DFT results

When nitrogen-doped polar orthorhombic HfO₂ (space group Pca2_1), N on 9.38% of anion sites, compensating V_O on 4.69% of O sites (zero stress, Hf₃₂O₅₅N₆ supercell, single domain, axis 1 ∥ long axis, axis 3 ∥ P (fluorite reference)) is calculated with r2SCAN (remark: not checked against measurements), the piezoelectric constant d33 is 0.7 pm/V, the piezoelectric constant d31 is -2.5 pm/V, the piezoelectric constant d32 is -1.6 pm/V, the piezoelectric constant d15 is -0.6 pm/V, the piezoelectric constant d24 is 8.8 pm/V and the piezoelectric constant d33,f of a clamped film (along c) is -0.47 pm/V.